Computed values

At the r2SCAN meta-GGA level, the intrinsic stacking fault on (111) in Ir (space group Fm-3m) (in a short supercell) (remark: this method missed its lab check on alloys) shows a fault energy per unit area of 456 mJ/m².

At the r2SCAN meta-GGA level, the intrinsic SF on (111) in AlAs (space group F4̄3m, No. 216) (εxx = εyy = +2%, with x and y in the plane) (remark: not checked against measurements) shows a fault energy per unit area of 37.3 mJ/m².

At the LDA on r2SCAN geometries level, the antiphase boundary on (001) in Cu3Pd (space group Pm-3m) (with a shift of 1/2[110]) (remark: the same calculation in r2SCAN missed its lab check) shows a fault energy per unit area of -43.0 mJ/m².

At the LDA on r2SCAN geometries level, the extrinsic stacking fault (ESF) on (0001) in Ti (space group P6₃/mmc, No. 194) (remark: not checked against measurements) shows a fault energy per unit area of 439 mJ/m².

At the HSE06 on r2SCAN geometries level, the anti-phase boundary on the (110) plane in GaP (space group F4̄3m, No. 216) (after lateral rigid-body translation from the ideal structure, 2% in-plane biaxial tensile strain) (remark: not checked against measurements) shows a fault energy per unit area of 557 mJ/m².

According to PBEsol on r2SCAN geometries, the I1 stacking fault on (0001) in Hf (space group P63/mmc) (under 2% tensile biaxial strain in the plane) (remark: not checked against measurements) has a fault energy per unit area of 200 mJ/m².

According to r2SCAN meta-GGA, the three-layer twin on (111) in SiC (space group F4̄3m, No. 216) (for the two interfaces together) (remark: not checked against measurements) has a fault energy per unit area of -3.8 mJ/m² and an unrelaxed fault energy of -1.8 mJ/m².

According to r2SCAN meta-GGA, the intrinsic stacking fault on (111) in Si (space group Fd-3m) (with 2×10²⁰ free holes per cm³) (remark: not checked against measurements) has a fault energy per unit area of 51.0 mJ/m².

According to r2SCAN meta-GGA, the (0001) intrinsic stacking fault with ...ABABCACA... stacking in Re (space group P6₃/mmc, No. 194) (ε⊥ = −3% (tension positive), energies as enthalpies at the resulting constant normal stress) (remark: not checked against measurements) has a fault energy per unit area of 219 mJ/m².

According to HSE06 on r2SCAN geometries, the IDB* inversion domain boundary on (101̄0) in GaN (space group P6₃mc, No. 186) (stretched by 3% perpendicular to the plane, with the work term for that constant stress included) (remark: not checked against measurements) has a fault energy per unit area of 259 mJ/m².

According to PBEsol on r2SCAN geometries, the I2 stacking fault on (0001) in a random wurtzite Ga0.25In0.75N alloy (without solute segregation) (remark: the same calculation in r2SCAN missed its lab check) has a γSF of 65.0 mJ/m².

At the PBEsol on r2SCAN geometries level, the intrinsic SF on (111) in C (space group Fd3̄m, No. 227) (stretched by 3% perpendicular to the plane, with the work term for that constant stress included) (remark: not checked against measurements) shows a fault energy per unit area of 76.2 mJ/m².

According to PBEsol on r2SCAN geometries, the extrinsic stacking fault (ESF) on (111) in CdS (space group F4̄3m, No. 216) (remark: not checked against measurements) has a fault energy per unit area of -7.0 mJ/m².

According to PBEsol on r2SCAN geometries, the (0001) intrinsic stacking fault with ...ABABCACA... stacking in AlN (space group P6₃mc, No. 186) (εxx = εyy = +2%, with x and y in the plane) (remark: not checked against measurements) has a fault energy per unit area of 265 mJ/m².

According to HSE06 on r2SCAN geometries, the anti-phase boundary on the (110) plane in GaSb (space group F4̄3m, No. 216) (remark: not checked against measurements) has a fault energy per unit area of 213 mJ/m².

According to HSE06 on r2SCAN geometries, the intrinsic SF on (111) in ZnS (space group F4̄3m, No. 216) (n-type, carrier concentration 10×10²⁰ cm⁻³) (remark: not checked against measurements; the cell has little or no gap) has a fault energy per unit area of 13.5 mJ/m².

According to LDA on r2SCAN geometries, the (0001) intrinsic stacking fault with ...ABABCACA... stacking in InN (space group P6₃mc, No. 186) (ε⊥ = −3% (tension positive), energies as enthalpies at the resulting constant normal stress) (remark: not checked against measurements) has a fault energy per unit area of 96.7 mJ/m².

According to r2SCAN meta-GGA, the SISF on (111) in CuAu (space group P4/mmm, No. 123) (R = 1/6[112̄], after in-plane sliding away from the ideal structure) (remark: this method missed its lab check) has a fault energy per unit area of -11.7 mJ/m².

At the HSE06 on r2SCAN geometries level, the anti-phase boundary on the (110) plane in AlSb (space group F4̄3m, No. 216) (p = 10×10²⁰ cm⁻³) (remark: not checked against measurements; the cell has little or no gap) shows a fault energy per unit area of 359 mJ/m².

At the PBEsol on r2SCAN geometries level, the intrinsic stacking fault (ISF) on (111) in random fcc Cu₀.₅Pt₀.₅ (without solute segregation) (remark: the same calculation in r2SCAN missed its lab check) shows a γSF of 141 mJ/m².

According to r2SCAN meta-GGA, the CSF on the (111) plane of Cu₃Au (space group Pm3̄m, No. 221) (fault vector 1/6[112̄]) (remark: this method missed its lab check) has a fault energy per unit area of 157 mJ/m².

At the HSE06 on r2SCAN geometries level, the three-layer twin on (111) in BAs (space group F4̄3m, No. 216) (for the two interfaces together) (remark: not checked against measurements) shows a fault energy per unit area of 29.7 mJ/m².

According to LDA on r2SCAN geometries, the shifted antiphase boundary on (110) in GaAs (space group F-43m) (after sliding sideways from the ideal structure) (remark: not checked against measurements) has a fault energy per unit area of 701 mJ/m².

According to HSE06 on r2SCAN geometries, the intrinsic SF on (111) in InP (space group F4̄3m, No. 216) (n-type, carrier concentration 2×10²⁰ cm⁻³) (remark: not checked against measurements) has a fault energy per unit area of 19.4 mJ/m².

At the LDA on r2SCAN geometries level, the (0001) intrinsic stacking fault with ...ABABCACA... stacking in Ru (space group P6₃/mmc, No. 194) (remark: not checked against measurements) shows a fault energy per unit area of 672 mJ/m².

According to r2SCAN meta-GGA, the anti-phase boundary on the (110) plane in RhAl (space group Pm3̄m, No. 221) (R = 1/2[11̄1], after in-plane sliding away from the ideal structure) (remark: this method missed its lab check) has a fault energy per unit area of 744 mJ/m².

According to LDA on r2SCAN geometries, the three-layer twin on (111) in Au (space group Fm3̄m, No. 225) (for the two interfaces together) (remark: not checked against measurements) has a fault energy per unit area of 29.6 mJ/m².

At the PBEsol on r2SCAN geometries level, the I3 (T2) stacking fault on (0001) in Y (space group P63/mmc) (remark: not checked against measurements) shows a fault energy per unit area of 41.3 mJ/m².

According to r2SCAN meta-GGA, the intrinsic SF on (111) in ZnTe (space group F4̄3m, No. 216) (n-type, carrier concentration 10×10²⁰ cm⁻³) (remark: not checked against measurements) has a fault energy per unit area of 20.0 mJ/m².

At the r2SCAN meta-GGA level, the growth-type intrinsic stacking fault (I1) on (0001) in Zr (space group P6₃/mmc, No. 194) (remark: not checked against measurements) shows a fault energy per unit area of 175 mJ/m² and an unrelaxed fault energy of 177 mJ/m².

According to PBEsol on r2SCAN geometries, the superlattice intrinsic stacking fault on (111) in Ni3Si (space group Pm-3m) (with a shift of 1/3[-1-12]) (remark: the same calculation in r2SCAN missed its lab check) has a fault energy per unit area of 421 mJ/m².

At the r2SCAN meta-GGA level, the intrinsic stacking fault on (111) in CdTe (space group F-43m) (with 10×10²⁰ free holes per cm³) (remark: not checked against measurements) shows a fault energy per unit area of 10.2 mJ/m².